At the HSEsol level, the (11-20) surface plane of NaAuTe (sodium gold telluride) (P6_3/mmc) (4.7-Å-thick slab) shows an IP of 4.11 eV.
At the SevenNet-0 (machine-learned potential) level, the (010) surface of TiMoSi2 (P21/m) (6.0 Å film) shows a γ_surf of 1.62 J/m^2.
At the optB88-vdW level, Sn3SiGe2C2 (Cmm2) shows a formation energy of 0.62 eV/atom.
At the WC level, a (110) film of InAs (about 9 Å thick, with Sb for the outermost As) shows an electron affinity of 3.66 eV.
At the PBE level, a (0001)-oriented hexagonal tantalum disilicide surface (8.8-Å-thick slab) shows a γ_surf of 2.35 J/m^2.
According to PBE, a neutral Zr vacancy in tetragonal zirconium oxysulfide (P4/nmm) (48-atom host supercell) has a theoretical max. energy gap near EF of 0.730 eV and a theoretical energy gap between occupied and unoccupied states of 0.000 eV.
At the PET-OMat-S+D3(BJ) (machine-learned potential) level, a neutral B-on-Al antisite defect in AlBNP (P-6m2) (48-atom cell, chemical potentials of the pure elements) shows a ΔEf of 1.17 eV.
At the r2SCAN level, Na2LiRh3O6 (sodium lithium rhodium oxide) (C2/m) shows a formation energy of -1.36 eV/atom.
According to r²SCAN+D3(BJ)-ATM, a neutral S vacancy in wurtzite ZnS (P63mc) (36-atom cell, S-rich) has a ΔEf of 4.27 eV.
At the PBE+D3(BJ) level, InGaS2 (indium gallium sulfide) (P6_3mc) ((0001) biaxial strain, ε∥ = +1.5%) shows an a-axis length of 3.777 Å and a length of lattice vector c of 15.72 Å.
According to PBE+D3(BJ), Ba3SrF4Cl4 (I4mm) (remark: doubtful: it includes the strain energy of another functional's geometry) has a formation energy of -3.40 eV/atom.
At the PBEsol level, Li4Zn4SbP3 (P-43m) shows a longitudinal sound velocity vl (polycrystalline) of 5.400 km/s, a polycrystalline shear wave velocity of 3.285 km/s and a Debye temperature from elastic wave velocities of 423.7 K.